Calculated properties

r²SCAN gives LuTe2 [P-3m1] a charge-current spin polarization Pj (majority spin positive) of 0.00 %, an ωp,min over all directions of 3.48 eV, a highest Drude plasma frequency along any direction of 4.29 eV, a ρ × λ of 17.1 10⁻¹⁶ Ω m², a (ρλ)_min (best transport axis) of 15.3 10⁻¹⁶ Ω m² and a product of bulk resistivity and mean free path along the least favourable axis of 22.3 10⁻¹⁶ Ω m².
r²SCAN gives chalcopyrite CuBSe2 a volume per atom of 17 A^3/atom.
HSE predicts that Bi2OF4 [R-3m] has a theoretical VBM–CBM gap of 5.2 eV.
r2SCAN+rVV10 gives Sn4SbTe7 [P-3m1] a volumetric mass density of 6.43 g/cc, a ΔE vs. competing phases of 5 meV/atom, a cohesive energy (E_coh) of 3.07 eV per atom and a total DOS at the Fermi energy of 0.45 per eV per atom.
G0W0@r2SCAN (with r2SCAN's spin-orbit coupling added) predicts that NaBiS2 [R-3m] has a theoretical direct bandgap Eg,dir (G0W0 with SOC) of 1.85 eV and a theoretical difference between the direct and fundamental band gaps (G0W0+SOC) of 0.14 eV.
r²SCAN gives the (011) face of V2BeSi3 [C2221] a work function φ of 4.9 eV.
r²SCAN gives Fe2Co7Al2B8 [Immm] a magnetic moment per atom of 0.0 Bohr magnetons per atom.
HSE predicts that Mg6Cd2SeS7 [P3m1] has a theoretical smallest valence-to-conduction band separation at the same k-point of 2.46 eV.